Calculated properties

a-In–Ga–Zn–O with cation ratio In:Ga:Zn = 2:1:3, O atom (bonded to 1 In, 1 Ga and 2 Zn; to 1 In, 1 Ga and 3 Zn without the defect; 3.12 Å from the defect) at an O vacancy holding two H (charge +2; as one H on metal and a hydroxyl; the missing O was bonded to 2 In and 2 Zn; nearest metals In at 2.1 Å, In at 2.2 Å, Zn at 2.6 Å, Zn at 3.1 Å and Zn at 3.2 Å)
functional: LAK on r2SCAN geometries
remark: such values missed their lab check; a learned potential made the glass
NQCC C_Q for ¹⁷O: 0.54 MHz

gallium zinc oxide (amorphous, 1 Ga per 2 Zn), O atom (bonded to 2 Ga and 1 Zn; 3.73 Å from the defect) at interstitial H (charge +1; as a hydroxyl; nearest metals Ga at 2.3 Å, Zn at 2.4 Å, Ga at 2.4 Å, Ga at 2.6 Å and Zn at 2.7 Å)
functional: LAK on r2SCAN geometries
remark: such values missed their lab check; a learned potential made the glass
NQCC C_Q for ¹⁷O: 5.33 MHz

amorphous In-Ga-Zn oxide (In:Ga:Zn = 1:1:4), O atom (bonded to 2 In and 2 Zn; 2.49 Å from the defect) at interstitial H (charge -1; as a hydroxyl; nearest metals Zn at 2.5 Å, In at 2.6 Å, Zn at 2.9 Å, In at 2.9 Å and Zn at 3.4 Å)
functional: LAK on r2SCAN geometries
remark: such values missed their lab check; a learned potential made the glass; metals trap two of the electrons, and in HSE06 such forms are almost never as stable as charge +1; includes a lasting rearrangement of the glass
NQCC C_Q for ¹⁷O: -2.43 MHz

amorphous In-Zn oxide (In:Zn = 1:5), O atom (bonded to 1 In and 3 Zn; 2.54 Å from the defect) at an O vacancy holding one H (charge +1; as H on metal; the missing O was bonded to 1 In and 3 Zn; nearest metals Zn at 2.1 Å, Zn at 2.2 Å, Zn at 2.4 Å, In at 2.4 Å and Zn at 3.1 Å)
functional: r2SCAN
remark: such values missed their lab check; a learned potential made the glass
NQCC C_Q for ¹⁷O: -1.61 MHz
electric-field-gradient (EFG) asymmetry η: 0.67

a-InGaZnO4 (low density, 5.24 g/cc), O atom (bonded to 2 In, 1 Ga and 1 Zn; 2.67 Å from the defect) at an O vacancy with one H 2.6 Å away (charge -1; as H on metal; the missing O was bonded to 2 In and 2 Zn; the metals nearest to the vacant site are In at 1.6 Å, In at 2.0 Å, Zn at 2.2 Å, Zn at 2.3 Å and Ga at 3.4 Å)
functional: HSE06 on r2SCAN geometries
remark: such values missed their lab check; a learned potential made the glass; metals trap two of the electrons, and in HSE06 such forms are almost never as stable as charge +1
NQCC C_Q for ¹⁷O: 2.99 MHz

gallium zinc oxide (amorphous, 1 Ga per 1 Zn), O atom (bonded to 2 Ga and 1 Zn; 3.30 Å from the defect) at interstitial H (charge +1; as a hydroxyl; nearest metals Zn at 2.3 Å, Ga at 2.3 Å, Zn at 2.4 Å, Ga at 2.6 Å and Ga at 2.6 Å)
functional: HSE06 on r2SCAN geometries
remark: such values missed their lab check; a learned potential made the glass
NQCC C_Q for ¹⁷O: 4.17 MHz

indium gallium oxide (amorphous, 1 In per 5 Ga), O atom (bonded to 3 Ga; 3.73 Å from the defect) at an O vacancy with one H 2.2 Å away (charge -1; as H on metal; the missing O was bonded to 3 Ga; the metals nearest to the vacant site are Ga at 1.5 Å, Ga at 1.6 Å, Ga at 2.2 Å, In at 3.2 Å and Ga at 3.4 Å)
functional: r2SCAN
remark: such values missed their lab check; a learned potential made the glass; metals trap two of the electrons, and in HSE06 such forms are almost never as stable as charge +1
NQCC C_Q for ¹⁷O: -3.98 MHz
electric-field-gradient (EFG) asymmetry η: 0.61

a-In2O3, O atom (bonded to 4 In at 2.13 to 2.37 Å), defect-free, quenched sample 6
functional: LAK on r2SCAN geometries
remark: such values missed their lab check; a learned potential made the glass
NQCC C_Q for ¹⁷O: -2.18 MHz

amorphous In-Ga-Zn oxide (In:Ga:Zn = 3:1:2), O atom (bonded to 1 In, 1 Ga and 1 Zn; 3.28 Å from the defect) at an O vacancy holding one H (charge -1; as H on metal; the missing O was bonded to 1 In, 1 Ga and 2 Zn; nearest metals Ga at 2.0 Å, Zn at 2.1 Å, Zn at 2.1 Å, In at 2.5 Å and Ga at 3.3 Å)
functional: r2SCAN
remark: such values missed their lab check; a learned potential made the glass; it may ionize in a larger cell; metals trap two of the electrons, and in HSE06 such forms are almost never as stable as charge +1
NQCC C_Q for ¹⁷O: 3.24 MHz
electric-field-gradient (EFG) asymmetry η: 0.71

amorphous In-Zn oxide (In:Zn = 1:2), O atom (bonded to 2 In and 2 Zn; 2.92 Å from the defect) at an O vacancy holding one H (charge +1; as H on metal; the missing O was bonded to 1 In and 3 Zn; nearest metals Zn at 1.7 Å, Zn at 2.0 Å, Zn at 2.3 Å, In at 2.8 Å and In at 3.1 Å)
functional: HSE06 on r2SCAN geometries
remark: such values missed their lab check; a learned potential made the glass; includes a lasting rearrangement of the glass; the sign means little, as η is near 1
NQCC C_Q for ¹⁷O: 2.98 MHz

amorphous Ga-Zn oxide (Ga:Zn = 2:1), O atom (bonded to 3 Ga and 1 Zn at 1.91 to 2.10 Å), defect-free, quenched sample 3
functional: LAK on r2SCAN geometries
remark: such values missed their lab check; a learned potential made the glass; the sign means little, as η is near 1
NQCC C_Q for ¹⁷O: 2.61 MHz

gallium zinc oxide (amorphous, 5 Ga per 1 Zn), O atom (bonded to 2 Ga and 1 Zn; 3.95 Å from the defect) at an O vacancy (charge +2; the missing O was bonded to 2 Ga and 2 Zn; nearest metals Ga at 2.2 Å, Ga at 2.4 Å, Zn at 2.5 Å, Zn at 2.8 Å and Ga at 3.4 Å)
functional: r2SCAN
remark: such values missed their lab check; a learned potential made the glass
NQCC C_Q for ¹⁷O: 5.23 MHz
electric-field-gradient (EFG) asymmetry η: 0.29